Calculated properties

[r²SCAN] CuSbTe2 (space group P63mc, No. 186): E_f = -0.1 eV per atom
[r²SCAN+DMFT at 600 K with a fixed double counting, paramagnetic, with an assumed rate for phonons] CsFe4Te4 (space group Imm2, No. 44): dc resistivity ρ at T = 600 K (DMFT) = 1031 μΩ·cm, paramagnetic DMFT Seebeck coefficient at 600 K = -7 μV/K
[r²SCAN] CaO3Ti (space group Pca21, No. 29): total magnetic moment per atom = 0.0 μB per atom
[r²SCAN+rVV10] BaTe3Zr (space group Pnma, No. 62), temperature: 300: largest eigenvalue of κ_lat (r2SCAN, phonon BTE, T = 300 K) = 1.39 W m-1 K-1, κ_L (avg., isotopically pure, 300 K, r2SCAN-BTE) = 1.23 W m-1 K-1, four-phonon scattering fraction for heat-carrying modes at 300 K from the Boltzmann transport equation with r2SCAN = 9.2 %, κ-weighted median phonon MFP (r2SCAN, BTE, 300 K) = 4.5 nm, κ_L along a at 300 K (BTE, r2SCAN) = 1.28 W m-1 K-1, r2SCAN lattice thermal conductivity κ_L in the b direction at 300 K from the phonon Boltzmann equation = 1.39 W m-1 K-1
[Boltzmann equation in PET-MAD, on a structure that the potential relaxed and DFT didn't] HgGa2SiAs4 (space group I-4), temperature: 300, grain: 50: κ_l,avg (grain size 50 nm, 300 K, MLIP-BTE) = 2.51 W m-1 K-1
[r²SCAN+rVV10] Ag2GeMgTe4(01-18) surface (space group R-3m, No. 166): workfunction = 5.1 eV
[r²SCAN+U] AsCrO6Th (space group P-31c, No. 163): E_f = -2.7 eV per atom
[r²SCAN] B2Be6Co (space group P-62m, No. 189) (remark: the magnetic order is undecided): largest site-resolved magnetic moment = 1.10 μB, magnetisation μ_0M = 0.00 T, absolute DOS spin polarization at E_F = 0.00 %, FM stabilisation energy against the most favourable competing order = -1.3 meV per magnetic atom